First-principles data

compound	case	functional	remark	log10 of the net rate per site in s⁻¹, ignoring competing reactions (150 °C)	log10 of the net rate per site in s⁻¹, ignoring competing reactions (250 °C)	log10 of the net rate per site in s⁻¹, ignoring competing reactions (350 °C)	log10 of the net rate per site in s⁻¹, ignoring competing reactions (450 °C)
amorphous SiO2 with 4.1×10¹⁴ OH/cm²	reaction O-H* + Ge2H6 → O-GeH2(GeH3)* + H2, 1.45 nm² cell, gas at 10 Pa	transition-state theory on r2SCAN+rVV10	this method missed its lab check on sticking probabilities; one patch of a glass that a learned potential made; the slab has a lower form	-14.7	-11.9	-10.0	-8.6